Compound  Space group  System  Functional  Remark  Indium-115 isotropic HFC constant [MHz]  ¹¹⁵In anisotropic HF coupling A_aniso (A∥ = A_iso + 2A_aniso) [MHz]
bixbyite In₂O₃  -  ruthenium dopant on an indium site (Ru_In), charge +2, spin 3/2, on the In site with 6 O at a mean 2.18 Å, about S6 symmetry, nucleus: In with 6 O at 2.17 to 2.23 Å, 5.08 Å from the atom with the most spin, mean of 6 alike  r2SCAN on HSE06 geometries  the isotropic part lacks core polarization  -2.09  0.10
InGaZnO₄  P2/m  selenium dopant on an oxygen site (Se_O), Ga and Zn ordered in rows, charge +3, spin 1/2, on the O site with 1 Ga and 3 In at a mean 2.15 Å, about C1 symmetry, nucleus: In with 6 O at 2.14 to 2.22 Å, 4.19 Å from the atom with the most spin  r2SCAN on HSE06 geometries  this charge is never the stable one; the isotropic part lacks core polarization  51.8  7.63